Simulation summary

Compound, Space group, Theory, Result
ZrTaTe6, P-1, r²SCAN, V/N 29.4 A^3/atom
cubic ThPo, Pm-3m, r2SCAN+rVV10, E_form -0.94 eV atom⁻¹